r2SCAN run on Y₃BiTe₂(1 0 0) slab (#12), film 12.3 angstroms in thickness finished: nearest-neighbor distance averaged over all atoms = 3.072 Å, height difference between the highest and lowest nuclei in the film = 10.07 Å, min. internuclear distance = 3.004 Å
r2SCAN run on V₂Pt₃(1 1 0) slab (#139), film 7.6 angstroms in thickness finished: nearest-neighbor distance averaged over all atoms = 2.578 Å, height difference between the highest and lowest nuclei in the film = 5.758 Å, min. internuclear distance = 2.526 Å
r2SCAN run on YPd2Au8 (C2/m), (100) surface, 21.6 Å film finished: nearest-neighbor distance averaged over all atoms = 2.815 Å, height difference between the highest and lowest nuclei in the film = 20.47 Å, min. internuclear distance = 2.644 Å
r2SCAN run on CaAgGa₄(1 1 0) slab (#12), film 5.1 angstroms in thickness finished: nearest-neighbor distance averaged over all atoms = 2.632 Å, height difference between the highest and lowest nuclei in the film = 3.705 Å, min. internuclear distance = 2.509 Å
r2SCAN run on MgYCu₂(1 1 0) slab (#225), film 9.3 angstroms in thickness finished: nearest-neighbor distance averaged over all atoms = 2.697 Å, height difference between the highest and lowest nuclei in the film = 7.556 Å, min. internuclear distance = 2.661 Å
r2SCAN run on MgZr6Bi2 (P-62m), (10-10) surface, 20.2 Å film finished: nearest-neighbor distance averaged over all atoms = 2.922 Å, height difference between the highest and lowest nuclei in the film = 18.28 Å, min. internuclear distance = 2.742 Å
PBEsol run on CoNi₂(0 0 1) slab (#71), film 7.3 angstroms in thickness finished: nearest-neighbor distance averaged over all atoms = 2.372 Å, height difference between the highest and lowest nuclei in the film = 5.938 Å, min. internuclear distance = 2.355 Å
r2SCAN run on BaCaPt2Ga2 (P-3m1), (11-20) surface, 4.4 Å film finished: nearest-neighbor distance averaged over all atoms = 2.672 Å, height difference between the highest and lowest nuclei in the film = 2.983 Å, min. internuclear distance = 2.461 Å
r2SCAN run on Pd₂NiAu(112̄0) slab (#166), film 9.6 angstroms in thickness finished: nearest-neighbor distance averaged over all atoms = 2.563 Å, height difference between the highest and lowest nuclei in the film = 8.512 Å, min. internuclear distance = 2.371 Å
r2SCAN run on Zr₂Mo₃Ge₄(1 0 0) slab (#14), film 12.8 angstroms in thickness finished: nearest-neighbor distance averaged over all atoms = 2.586 Å, height difference between the highest and lowest nuclei in the film = 11.79 Å, min. internuclear distance = 2.469 Å
HSE06+D3 run on V₂CdBr₆ (#12), 2D slab, 2 monolayers (remark: not the ground state) finished: nearest-neighbor distance averaged over all atoms = 2.665 Å, thickness between the outermost atoms = 9.494 Å, mean interlayer spacing ⟨d⟩ = 6.397 Å
r2SCAN run on MgHf₂Ir₃(1 0 1) slab (#123), film 12.0 angstroms in thickness finished: nearest-neighbor distance averaged over all atoms = 2.667 Å, height difference between the highest and lowest nuclei in the film = 10.86 Å, min. internuclear distance = 2.541 Å
r2SCAN run on W2Mo13 (P-1), (001) surface, 12.8 Å film (remark: doubtful: a label or description may not fit the structure that was computed) finished: nearest-neighbor distance averaged over all atoms = 2.621 Å, height difference between the highest and lowest nuclei in the film = 11.99 Å, min. internuclear distance = 2.532 Å
PBEsol run on Ru2CoNi (R-3m), (11-20) surface, 6.5 Å film finished: nearest-neighbor distance averaged over all atoms = 2.447 Å, height difference between the highest and lowest nuclei in the film = 4.961 Å, min. internuclear distance = 2.398 Å
HSE06 run on PbSnSTe(0 1 0) slab (#11), film 6.5 angstroms in thickness finished: nearest-neighbor distance averaged over all atoms = 2.710 Å, height difference between the highest and lowest nuclei in the film = 4.605 Å, min. internuclear distance = 2.399 Å
PBEsol run on Ag₂TeS(1 1 0) slab (#36), film 4.1 angstroms in thickness finished: nearest-neighbor distance averaged over all atoms = 2.413 Å, height difference between the highest and lowest nuclei in the film = 3.191 Å, min. internuclear distance = 2.364 Å
r2SCAN run on HfNbSn(1 0 0) slab (#139), film 6.0 angstroms in thickness finished: nearest-neighbor distance averaged over all atoms = 2.861 Å, height difference between the highest and lowest nuclei in the film = 4.367 Å, min. internuclear distance = 2.678 Å
PBEsol run on USb (Pm-3m), (110) surface, 7.8 Å film finished: nearest-neighbor distance averaged over all atoms = 3.112 Å, height difference between the highest and lowest nuclei in the film = 5.606 Å, min. internuclear distance = 3.033 Å
r2SCAN run on TiVC₂(112̄0) slab (#194), film 7.4 angstroms in thickness finished: nearest-neighbor distance averaged over all atoms = 1.938 Å, height difference between the highest and lowest nuclei in the film = 6.124 Å, min. internuclear distance = 1.524 Å
HSE06 run on RbKAg₂Te₂(112̄0) slab (#164), film 11.8 angstroms in thickness finished: nearest-neighbor distance averaged over all atoms = 2.964 Å, height difference between the highest and lowest nuclei in the film = 10.01 Å, min. internuclear distance = 2.632 Å
PBEsol run on LaAu₃Al₃, (100) thin film, around 9 Å in thickness, indices relative to the ordered structure's axes, outermost Al exchanged for Tl finished: nearest-neighbor distance averaged over all atoms = 2.666 Å, thickness between the outermost atoms = 7.920 Å, distance from a substituted site to the nearest host atom in the film = 2.795 Å
PBEsol run on Pr₂O₂Te(1 0 1) slab (#139), film 7.6 angstroms in thickness finished: nearest-neighbor distance averaged over all atoms = 2.412 Å, height difference between the highest and lowest nuclei in the film = 5.896 Å, min. internuclear distance = 2.162 Å
PBEsol run on Pt₃Ni₂Al(0 1 0) slab (#65), film 17.4 angstroms in thickness finished: nearest-neighbor distance averaged over all atoms = 2.579 Å, height difference between the highest and lowest nuclei in the film = 15.42 Å, min. internuclear distance = 2.553 Å
HSE06 run on MgTl₂Cl₄(0 1 0) slab (#12), film 9.5 angstroms in thickness finished: nearest-neighbor distance averaged over all atoms = 2.580 Å, height difference between the highest and lowest nuclei in the film = 8.827 Å, min. internuclear distance = 2.289 Å
r2SCAN run on VRh2Ga (P4/mmm), (110) surface, 3.9 Å film finished: nearest-neighbor distance averaged over all atoms = 2.478 Å, height difference between the highest and lowest nuclei in the film = 2.267 Å, min. internuclear distance = 2.432 Å
r2SCAN run on Ti₂CoCu(1 1 0) slab (#99), film 6.4 angstroms in thickness finished: nearest-neighbor distance averaged over all atoms = 2.464 Å, height difference between the highest and lowest nuclei in the film = 4.348 Å, min. internuclear distance = 2.373 Å
r2SCAN run on Ti₂Ge(112̄0) slab (#194), film 13.4 angstroms in thickness finished: nearest-neighbor distance averaged over all atoms = 2.627 Å, height difference between the highest and lowest nuclei in the film = 11.64 Å, min. internuclear distance = 2.588 Å
HSE06 run on CdZn₂S₃(1 0 0) slab (#44), film 5.8 angstroms in thickness finished: nearest-neighbor distance averaged over all atoms = 2.323 Å, height difference between the highest and lowest nuclei in the film = 4.276 Å, min. internuclear distance = 2.260 Å
HSE06 run on Pb₂SSe(1 1 0) slab (#129), film 12.3 angstroms in thickness finished: nearest-neighbor distance averaged over all atoms = 2.754 Å, height difference between the highest and lowest nuclei in the film = 9.101 Å, min. internuclear distance = 2.674 Å
r2SCAN run on BaRhCu₂(112̄0) slab (#166), film 6.4 angstroms in thickness finished: nearest-neighbor distance averaged over all atoms = 2.596 Å, height difference between the highest and lowest nuclei in the film = 4.669 Å, min. internuclear distance = 2.438 Å
PBEsol run on Ti₅O₂, (001) thin film, roughly 8 Å in thickness, outermost Ti sites occupied by V finished: nearest-neighbor distance averaged over all atoms = 2.017 Å, thickness between the outermost atoms = 6.019 Å, distance from a substituted site to the nearest host atom in the film = 2.060 Å
r2SCAN run on CaBiS₂Cl(1 0 0) slab (#12), film 6.6 angstroms in thickness finished: nearest-neighbor distance averaged over all atoms = 2.586 Å, height difference between the highest and lowest nuclei in the film = 5.590 Å, min. internuclear distance = 2.428 Å